Computed values

tetragonal FeMn2PdTi4 [I-4m2] by SevenNet-0 (machine-learned potential) → formation enthalpy -0.46 eV atom⁻¹
tetragonal HfSbTi [P4/nmm], Sn dopant on a Sb site, 1 in every 8 substituted by r2SCAN → ΔE_sub 0.45 eV